First-principles data

free pair of neutral helium and zirconium atoms, lowest electronic state found, interaction energy divided by the bare nuclear Coulomb repulsion / scalar-relativistic r2SCAN (remark: not checked against measurements) / φ(r = 0.07 Å) 0.580 / φ(r = 0.1 Å) 0.484 / φ(r = 0.125 Å) 0.420 / φ(r = 0.15 Å) 0.365 / φ(r = 0.2 Å) 0.282 / φ(r = 0.25 Å) 0.227
free pair of neutral calcium and krypton atoms, lowest electronic state found, interaction energy divided by the bare nuclear Coulomb repulsion / scalar-relativistic r2SCAN (remark: not checked against measurements) / φ(r = 3.25 Å) 5.9e-05 / φ(r = 3.5 Å) 4.11e-05 / φ(r = 3.75 Å) 2.73e-05 / φ(r = 4 Å) 1.65e-05
free pair of neutral tin and barium atoms, lowest electronic state found, interaction energy divided by the bare nuclear Coulomb repulsion / scalar-relativistic r2SCAN (remark: not checked against measurements) / φ(r = 2.4 Å) 1.68e-05 / φ(r = 2.6 Å) -5.85e-05 / φ(r = 2.8 Å) -0.000102
free pair of neutral scandium and ruthenium atoms, lowest electronic state found, interaction energy divided by the bare nuclear Coulomb repulsion / scalar-relativistic r2SCAN (remark: not checked against measurements) / φ(r = 0.25 Å) 0.180 / φ(r = 0.3 Å) 0.144 / φ(r = 0.35 Å) 0.113 / φ(r = 0.4 Å) 0.0901 / φ(r = 0.45 Å) 0.0729 / φ(r = 0.5 Å) 0.0596
an isolated pair of neutral H and Ba atoms, lowest electronic state found, the interaction energy over the bare nuclei's repulsion / scalar-relativistic r2SCAN (remark: not checked against measurements) / φ(r = 0.25 Å) 0.231 / φ(r = 0.3 Å) 0.187 / φ(r = 0.35 Å) 0.153 / φ(r = 0.4 Å) 0.127 / φ(r = 0.45 Å) 0.108 / φ(r = 0.5 Å) 0.0925
free pair of neutral beryllium and sodium atoms, lowest electronic state found, interaction energy divided by the bare nuclear Coulomb repulsion / scalar-relativistic r2SCAN (remark: not checked against measurements) / φ(r = 1.2 Å) 0.0162 / φ(r = 1.3 Å) 0.0137 / φ(r = 1.4 Å) 0.0116 / φ(r = 1.5 Å) 0.00978 / φ(r = 1.6 Å) 0.00813 / φ(r = 1.8 Å) 0.00533
neutral Te atom interacting with a second neutral Te atom in vacuum, lowest electronic state found, interaction energy divided by the bare nuclear Coulomb repulsion / scalar-relativistic r2SCAN (remark: not checked against measurements) / φ(r = 0.35 Å) 0.0879 / φ(r = 0.4 Å) 0.0705 / φ(r = 0.45 Å) 0.0573 / φ(r = 0.5 Å) 0.0471 / φ(r = 0.6 Å) 0.0319 / φ(r = 0.7 Å) 0.0220
free pair of neutral arsenic and cesium atoms, lowest electronic state found, interaction energy divided by the bare nuclear Coulomb repulsion / scalar-relativistic r2SCAN (remark: not checked against measurements) / φ(r = 0.3 Å) 0.122 / φ(r = 0.35 Å) 0.0964 / φ(r = 0.4 Å) 0.0766 / φ(r = 0.45 Å) 0.0607 / φ(r = 0.5 Å) 0.0491 / φ(r = 0.6 Å) 0.0337
free pair of neutral helium and molybdenum atoms, lowest electronic state found, interaction energy divided by the bare nuclear Coulomb repulsion / scalar-relativistic r2SCAN (remark: not checked against measurements) / φ(r = 0.7 Å) 0.0428 / φ(r = 0.8 Å) 0.0310 / φ(r = 0.9 Å) 0.0227 / φ(r = 1 Å) 0.0165 / φ(r = 1.1 Å) 0.0120 / φ(r = 1.2 Å) 0.00885
an isolated pair of neutral La and Hg atoms, lowest electronic state found, the interaction energy over the bare nuclei's repulsion / scalar-relativistic r2SCAN (remark: not checked against measurements; r2SCAN's free La atom has a configuration that isn't the lowest in CCSD(T)) / φ(r = 1.2 Å) 0.00269 / φ(r = 1.3 Å) 0.00192 / φ(r = 1.4 Å) 0.00138 / φ(r = 1.5 Å) 0.00101 / φ(r = 1.6 Å) 0.000738 / φ(r = 1.8 Å) 0.000394
an isolated pair of neutral Pd and La atoms, lowest electronic state found, the interaction energy over the bare nuclei's repulsion / scalar-relativistic r2SCAN (remark: not checked against measurements) / φ(r = 0.8 Å) 0.0145 / φ(r = 0.9 Å) 0.0102 / φ(r = 1 Å) 0.00691
free pair of neutral selenium and indium atoms, lowest electronic state found, interaction energy divided by the bare nuclear Coulomb repulsion / scalar-relativistic r2SCAN (remark: not checked against measurements) / φ(r = 0.8 Å) 0.0166 / φ(r = 0.9 Å) 0.0114 / φ(r = 1 Å) 0.00778 / φ(r = 1.1 Å) 0.00536 / φ(r = 1.2 Å) 0.00372 / φ(r = 1.3 Å) 0.00258